First-principles data

At the r2SCAN+U level, Cr₈NiO₄₈Sc₇Te₈ [P-1, triclinic] (remark: the magnetic order is undecided) shows a site magnetic moment (max.) of 2.41 μB, a magnetization of 0.13 T, an absolute spin polarisation at the Fermi level of 100 % and a min(E_non-FM) − EFM of -7 meV per magnetic atom.